Compound	Space group	System	Method	Remark	CBM depth below vacuum [eV]
GaAl4N2P3	I-4m2	(100) surface, 7.2 Å film	HISS	-	3.7
Ca₄InSb	P4/mmm	(101) surface plane, film thickness 8.6 Å	r2SCAN+SOC	-	2.2
Bi2Te2Se	P21/m	(010) surface, 10.8 Å film	TM	doubtful: the cell's symmetry or starting geometry may have kept it from a lower structure	4.7
K2NaNbSe4	I-42m	(100) surface, 4.0 Å film	PBEsol	-	3.7
BeZn₃S₂Se₂	R3m	(11-20) surface plane, film thickness 9.5 Å	SG4	-	3.4
InBP₂	P3m1	(11-20) surface plane, film thickness 7.2 Å	HSE06	-	3.9
InGa₂As₂Sb	Imm2	(100) surface plane, film thickness 8.4 Å	r2SCAN	-	3.8
KPF₆	R-3	(11-20) surface plane, film thickness 3.7 Å	vdW-DF-cx	-	1.0
In₂GaP₂Sb	I-4m2	(100) surface plane, film thickness 10.5 Å	r2SCAN	-	4.1
CoTeMoO₆	P2₁2₁2	2D form, 2 layers thick	HISS	not the ground state	4.6
KHgTlTe	F-43m	(110) surface, 11.3 Å film	HSE06	doubtful: the cells may differ in a second way, such as a distortion that only some of them made, so their differences needn't come from the stated change	2.4
Rb2PdO2	Cmc21	(010) surface, 22.3 Å film	HSE06	-	1.4
Si2GeN4	P21/m	(010) surface, 4.4 Å film	r2SCAN	-	5.2
RbMgCrBr₆	P312	(11-20) surface plane, film thickness 13.3 Å	r2SCAN+rVV10	-	5.4
CuNbO₃	P-1	(010) surface plane, film thickness 18.0 Å	r2SCAN+D3(BJ)-ATM	-	4.2
InB₂P₂As	P3m1	(11-20) surface plane, film thickness 7.0 Å	r2SCAN	-	4.5
MgHgSe₂	Cm	(010) surface plane, film thickness 6.4 Å	HSE06	-	3.8
LiAuS₂	C2/m	(100) surface plane, film thickness 10.1 Å	SCAN	-	5.3
Pb₂SSe	I4₁/amd	(110) surface plane, film thickness 8.5 Å	HSE06	-	3.2
Hf2ZrSe4Te2	Cm	sheet, 1 layer	r2SCAN+D3(BJ)	-	4.9
KNa2Sb	-	(110) film, about 8 Å thick	PBEsol	-	3.1
Ag₂Cu₂TeO₆	-	slab model of the (010) surface, thickness: approx. 9 Å, indexing: ordered cell, substitution: Zn for outermost Cu	HSE06	-	3.6
InAlAsSb	Pmn2₁	(110) surface plane, film thickness 15.0 Å	HSE06	-	3.8
CsRbIn₂O₂	Cm	(010) surface plane, film thickness 7.1 Å	PBEsol	doubtful: the cells may differ in a second way, such as a distortion that only some of them made, so their differences needn't come from the stated change	2.3
InGa₃N₂As₂	P3m1	(11-20) surface plane, film thickness 5.4 Å	HSE03	-	4.2
BaCuAs	P2₁3	(001) surface plane, film thickness 6.6 Å	PBEsol	-	2.2
PbF3	-	(001) film, about 9 Å thick, with Br for the outermost F	HISS	-	5.0
SrGaSiH	P3m1	(11-20) surface plane, film thickness 8.3 Å	LAK	-	3.3
LiSrBi	P4/nmm	(100) surface plane, film thickness 4.8 Å	PBEsol	-	2.6
GaAl4P4As	Cm	(010) surface, 5.8 Å film	PBEsol	-	5.2
ZrTeS₄	C2/m	2D form, 3 layers thick	rVV10	-	5.1
LiCaGaN₂	P2₁/c	(010) surface plane, film thickness 13.8 Å	r2SCAN+D4	-	1.8